Computed values

Compound; System; Functional; Remark; E_surf [J m⁻²]
(001) surface of rutile (P42/mnm) GeO2; with water at a chemical potential of -1.5 eV from a free molecule's energy at 0 K, lowest termination found; r²SCAN+rVV10; this method missed its lab check; 1.90
the (0001) surface of hexagonal (P-3m1) La2O3; bare, lowest termination found; r²SCAN+rVV10; not checked against measurements; 0.97